Computed values

CeYCo₆B₄ [P6/mmm] was studied in MACE-MPA-0 (machine-learned potential), where its volume equals 10.9 Å³ per atom.
InGa₃N₂As₂ [Pm] was studied in SevenNet-l3i5 (machine-learned potential), where its volume equals 18.5 Å³ per atom.